Simulation summary

| formula | symmetry | functional | remark | formation energy [eV/atom] |
|---|---|---|---|---|
| Zr2SSeTe2 | Pm | LDA | doubtful: it includes the strain energy of another functional's geometry | -1.24 |
| NbWPd₂Si₂ | No. 11 | SevenNet-0 (machine-learned potential) | - | -0.53 |